DFT results

compound; symmetry; system; method; result
hafnium zirconium palladium sulfide HfZrPdS6; P1, no. 1; -; HSE06+D3; "lattice constant a 3.425 Å; lattice constant b 6.013 Å; lattice constant c 9.887 Å; density 4.988 g/cm³; mean distance to the nearest neighbour 2.317 Å; shortest distance from Pd to its first shell of neighbours 2.323 Å"
La-Pd-Zn compound LaPdZn; Pnma, no. 62; -1% strain applied along the [001] axis; r²SCAN; "lattice constant a 7.194 Å; lattice constant b 4.465 Å; lattice constant c 8.033 Å; density 7.999 g/cm³; mean distance to the nearest neighbour 2.780 Å; shortest distance from Zn to its first shell of neighbours 2.689 Å"
BaSrTi2Sn4O12; I4mm, no. 107; -2% equibiaxial strain in (001); PBEsol; "lattice constant a 5.517 Å; lattice constant c 17.49 Å; density 6.160 g/cm³; mean distance to the nearest neighbour 2.059 Å; shortest distance from Ba to its first shell of neighbours 2.671 Å; longest distance from Ba to its first shell of neighbours 3.125 Å"
Mg-Pt-Zn compound Mg3Pt3Zn2; Immm, no. 71; +1.5% equibiaxial strain in (001); r²SCAN; "lattice constant a 3.688 Å; lattice constant b 4.120 Å; lattice constant c 16.18 Å; density 10.66 g/cm³; mean distance to the nearest neighbour 2.688 Å; shortest distance from Mg to its first shell of neighbours 2.726 Å"